{"compound": "H-transfer step from adsorbed CH₂C to the Ni(111) surface, CH₂C* → CHC* + H*", "method": "r²SCAN+rVV10//rev-vdW-DF2", "remark": "not checked against measurements", "ΔE_rxn (species adsorbed separately) [eV]": -0.11}